Calculated properties

When InAlO3 in R32 is calculated with DFT-PBE, the computed energy band gap is 2.3 eV. We ran HSE06@PBE on beta-Ge$_{3}$N$_{4}$ and found that its computed energy band gap is 3.6 eV. When antifluorite Rb2Se in Fm-3m (at 2 GPa) is calculated with GW (G0W0@PBE), the computed energy band gap is 3.5 eV. We ran DFT (LDA) on Zr$_{3}$CN in R3c, rhombohedral and found that its computed energy band gap is 0.0 eV. When L12 Pt$_{3}$Sn (under 7.5 GPa pressure) is calculated with MS2, the computed energy band gap is 0.0 eV. When a nanosheet of ordered W$_{0.5}$Mo$_{0.5}$O$_{2}$ is calculated with DFT-PBEsol, the computed energy band gap is 1.1 eV. We ran HSEsol on Cu$_{2}$F$_{3}$ in R-3c, rhombohedral and found that its computed energy band gap is 0.0 eV. When ordered CdS$_{0.875}$Se$_{0.125}$ in P2/m, monoclinic is calculated with hybrid DFT (HSE06), the computed energy band gap is 0.9 eV.